crystal & space group & system & theory & work function [eV] \\
\hline
(001) MgRhZn surface & I4/mmm & 20.4 Å thick & HSE06 hybrid DFT & 3.70 \\